DFT results

We ran harmonic transition-state theory on r2SCAN+rVV10//rev-vdW-DF2 on the reaction CCHCHCHCCH2CH2CO* + O* → CCHCHCHCCHCH2CO* + OH* on Rh(111) (remark: the same calculation in rev-vdW-DF2 missed its lab check on barriers; the slab's lower magnetic state isn't used) and found that its log10 of the site-normalized forward rate constant in s⁻¹ at unit coverages, 200 °C is 0.8, its log10 of the site-normalized forward rate constant in s⁻¹ at unit coverages, 300 °C is 3.0, its log10 of the site-normalized forward rate constant in s⁻¹ at unit coverages, 400 °C is 4.6 and its lg(k_rev/s⁻¹) at 300 °C, site-normalised, unit coverages is 3.0.
We ran harmonic transition-state theory on rev-vdW-DF2 on Si(CH3)(OH)(ads) → SiCH3(ads) + OH(ads) on Ru(0001) (remark: this method missed its lab check on barriers) and found that its log10(k_f/s⁻¹) at 200 °C is 5.8, its log10(k_f/s⁻¹) at 300 °C is 7.1, its log10(k_f/s⁻¹) at 400 °C is 7.9 and its lg(k_rev/s⁻¹) at 300 °C, site-normalised, unit coverages is 8.0.
We ran harmonic transition-state theory on RPBE//rev-vdW-DF2 on the reaction MoO2(acac)* → MoO(acac)* + O* on Mo(111) (acac: acetylacetonate) and found that its log10(k_f/s⁻¹) at 200 °C is 5.9, its log10(k_f/s⁻¹) at 300 °C is 7.1, its log10(k_f/s⁻¹) at 400 °C is 8.0 and its lg(k_rev/s⁻¹) at 300 °C, site-normalised, unit coverages is 6.6.